Calculated properties

* TiCoNi2Al4 [P4/mmm], neutral hydrogen interstitial defect (H_i), 32 atoms per supercell: MS0 density of states within about 0.4 eV of the Fermi level 0.504 states/eV per atom
* Cr2TiW2N5 [P3m1], neutral W vacancy (site 1 of 2), 40-atom cell: vdW-DF2 density of states within about 0.4 eV of the Fermi level 0.765 states/eV per atom, spin polarisation near the Fermi level 0.16 %, net spin moment of the cell 0.236 μB, largest spin moment on one atom 0.149 μB
* Y4PdNi(001) surface [C2/c], slab thickness = 10.2 Å: AM05 (remark: doubtful: it includes the strain energy of another functional's geometry) surface energy 1.22 J/m²
* TiNbSi4 [C2/m]: MACE-MPA-0 (machine-learned potential) lowest optical phonon at the zone centre (negative if imaginary) 112.5 cm⁻¹
* L12 Ni3Sn, germanium atom occupying a tin lattice site (GeSn), site fraction 1/8: MACE-MPA-0 (machine-learned potential) substitution energy -0.20 eV
* AgCrTiS4 [I212121], As substituting for S (next to 1 Ag, 2 Cr and 1 Ti), 1 in 16: HSE06 (remark: doubtful: the moment doesn't fit the electron count, so bands are partly filled on this k-mesh) calculated gap between filled and empty levels 0.000 eV, net spin moment of the cell 11.25 μB, largest spin moment on one atom 3.012 μB
* BaSi2 [P6/mmm], (10-11) surface, 8.7 Å film: LDA work function 3.27 eV
* Pb4CdSTe4 [C2/m], neutral Te vacancy (next to 3 Cd and 3 Pb), 30-atom cell: revPBE0 (remark: doubtful) calculated widest gap near the Fermi level 0.827 eV
* Ru2PtNi [R3m]: SevenNet-0 (machine-learned potential) shear modulus (Hill average) 49.99 GPa, Young's modulus (Hill average) 141.9 GPa, elastic constant C11 396.8 GPa, elastic constant C12 255.8 GPa, elastic constant C13 234.7 GPa, elastic constant C33 398.8 GPa
* alpha′-gallium(III) sulfide [Cc], cadmium atom occupying a gallium lattice site (CdGa) (site 2 of 2), site fraction 1/12: PBEsol (remark: doubtful) net spin moment of the cell 0.223 μB, largest spin moment on one atom 0.053 μB
* B2 ScCo, titanium atom occupying a scandium lattice site (TiSc), site fraction 1/16: AM05 (remark: doubtful: the moment doesn't fit the electron count, so bands are partly filled on this k-mesh) net spin moment of the cell 1.96 μB, largest spin moment on one atom 0.215 μB
* magnesium boron nitride [P63/mmc], germanium atom occupying a boron lattice site (GeB), site fraction 1/8: GAM calculated gap between filled and empty levels 0.199 eV